At the r²SCAN level, WZr3Si2Ge2 (Pm, monoclinic) shows an enthalpy of formation of -0.55 eV atom⁻¹. At the PBE level, a two-dimensional structure of Tl2Ga2SSe3 (remark: doubtful) shows a VBM depth below vacuum of 6.32 eV.